Calculated properties

With PBE0, we obtain for Zn5HgS4Se2 [Cm] a theoretical bandgap energy of 3.1 eV.
Calculations on CuZr [R-3m] with r2SCAN yield a theoretical bandgap energy of 0.0 eV.
As measured, Si0.5Ge0.5 (alloy, amorphous) has an optical gap of 1.45 eV (film, hydrogenated a-Si,Ge:H, about 50 at.% Ge, glow discharge, Tauc plot). Calculations on the (110) surface of zinc-blende SiGe [F-43m] (7.8 Å film, hydrogen-capped) with PBE yield a theoretical bandgap energy of 1.3 eV.
Calculations on CrGeTe2 [Pnnm] with vdW-DF-cx yield a theoretical bandgap energy of 0.0 eV.
With GW (G0W0 from PBE), we obtain for NaLiTa2O6 [R3] a theoretical bandgap energy of 4.8 eV.
With HSE06@PBE, we obtain for the (11-20) facet of Ca2SbCl [P3m1] (6.9 Å film) a theoretical bandgap energy of 1.7 eV.
With PBEsol, we obtain for the (11-20) facet of ordered Sc0.5Ga0.5N [P3m1] (6.8 Å film) a theoretical bandgap energy of 2.0 eV.
As measured, bulk HfO2 (amorphous) has a band gap of 5.7 eV (electron energy loss spectroscopy). Calculations on the (100) facet of HfO2 (hafnium oxide) [P42/nmc] (14.2 Å film) with HSE06@PBE yield a theoretical bandgap energy of 5.6 eV.
Calculations on the (010) facet of BeZn2S2Se [Imm2] (16.7 Å film) with revPBE+D3(BJ) yield a theoretical bandgap energy of 2.7 eV.
Experimentally, bulk BiSbSe2Te (phase not stated) has a band gap of 0.3 eV (single crystal, approximate, bulk gap of topological insulator). Calculations on a 2D sheet of BiSbSe2Te [C2/m] (2 layers) with PBE0@PBE yield a theoretical bandgap energy of 1.4 eV.
Calculations on the (11-20) facet of Cd2MgS3 [P3m1] (6.1 Å film) with optB86b-vdW yield a theoretical bandgap energy of 2.1 eV.
With PBE+D4, we obtain for Bi2SbAsSeTe5 [Pm] (remark: doubtful: the gap is so narrow that the bands may be crossed or inverted) a theoretical bandgap energy of 0.1 eV.